OH-terminated α-cristobalite SiO₂(101) with 4.9 single Si-OH groups per nm², band of the Si-O stretch of OH bonded to Si (mixed with the bend of OH bonded to Si; motion of the slab's own bonds; the lower in wavenumber of 2 such; one mode per cell) at the reacting site before the step O-Hf(C5H5)2Cl* + H2O → O-Hf(C5H5)2(OH)* + HCl (earlier: HfCp2Cl2 binds at O-H and loses Cl as HCl), A_cell = 1.6 nm² / DFT (PBEsol) / average bond length for the stretching mode: 1.635 Å